Simulation summary

[ωB97M-V/SMD//B3LYP-D4 with no outer waters] aqueous [RuF3(H2O)3]⁻ ion, octahedral, spin multiplicity 1: smallest Wiberg bond order among the Ru–F bonds = 0.32, max Wiberg BO for Ru–F bonds = 0.33, lowest Ru–O(H2O) WBI = 0.24, maximum Ru–OH₂ Wiberg bond index = 0.25
[ωB97M-V/SMD//B3LYP-D4 with no outer waters] aqueous [RuO2F3(H2O)]⁻, distorted octahedral, triplet: smallest Wiberg bond order among the Ru–F bonds = 0.40, max Wiberg BO for Ru–F bonds = 0.41, smallest Ru–O Wiberg index among the oxo groups = 1.52, Ru–O(oxo) Wiberg bond order (max.) = 1.58, Ru–O(water) Wiberg bond order = 0.16